Q: What does RPBE give for substitutional Si on the Ni sublattice paired with a single Ni vacancy in trinickel silicide (space group Pm-3m, #221) (remark: not checked against measurements; uses lower magnetic states in which it wasn't relaxed)?
A: The binding energy (positive if bound) for Ni vacancy and Si on Ni's site is 0.13 eV.

Task: estimate the r²SCAN result for substitutional Lu on the Al sublattice paired with a single Al vacancy in Al<sub>2</sub>Lu (space group Fd-3m, #227) (remark: not checked against measurements).
Answer: binding energy (positive if bound) for Al vacancy and Lu on Al's site 0.41 eV

Task: estimate the HSE06 result for Mo on Se's site beside a vacancy of Se across the layer in free-standing monolayer 2H-MoSe2 (remark: not checked against measurements).
Answer: binding energy (positive if bound) for neutral pair from neutral constituents 0.29 eV

Task: estimate the r²SCAN result for Ti on Al's site paired with one Al vacancy in Al2Ti (space group Cmmm) (with the a axis shorter than b) (remark: not checked against measurements; uses lower magnetic states in which it wasn't relaxed).
Answer: binding energy (positive if bound) for Al vacancy and Ti on Al's site 0.15 eV

Task: estimate the RPBE result for Ni-Al divacancy in Ni2Al3 (space group P-3m1) (remark: not checked against measurements).
Answer: binding energy (positive if bound) for Al vacancy and Ni vacancy 0.51 eV

Task: estimate the r²SCAN result for substitutional Nb on the Si sublattice paired with a single Si vacancy in niobium disilicide (space group P6<sub>2</sub>22, #180) (remark: not checked against measurements).
Answer: binding energy (positive if bound) for Si vacancy and Nb on Si's site 1.56 eV

Q: What does r²SCAN+rVV10 give for the in-plane V_Te–V_Te complex in freestanding single-layer GaTe (remark: depends on the cell's size; not checked against measurements)?
A: The binding energy (positive if bound) for neutral pair from neutral constituents is 0.46 eV.

Task: estimate the RPBE result for substitutional Al on the Li sublattice paired with a single Li vacancy in Al<sub>3</sub>Li (space group Pm-3m, #221) (remark: not checked against measurements).
Answer: binding energy (positive if bound) for Li vacancy and Al on Li's site 0.01 eV

Q: What does GGA-PBEsol give for paired Rh and Al vacancies in rhodium aluminide (space group Pm-3m, #221) (remark: not checked against measurements)?
A: The binding energy (positive if bound) for Al vacancy and Rh vacancy is -0.22 eV.

Q: What does RPBE give for substitutional Zr on the Al sublattice paired with a single Al vacancy in zirconium trialuminide (space group I4/mmm, #139) (D0_23 structure) (remark: not checked against measurements)?
A: The binding energy (positive if bound) for Al vacancy and Zr on Al's site is 0.12 eV.

Q: What does r²SCAN give for Al on Cu's site paired with one Cu vacancy in Cu3Al (space group Pmmn) (with the a axis shorter than b) (remark: not checked against measurements)?
A: The binding energy (positive if bound) for Cu vacancy and Al on Cu's site is 0.04 eV.

Task: estimate the r²SCAN result for paired Ni and Al vacancies in Ni<sub>5</sub>Al<sub>3</sub> (space group Cmmm, #65) (cell chosen so that a < b) (remark: not checked against measurements).
Answer: binding energy (positive if bound) for Al vacancy and Ni vacancy -0.01 eV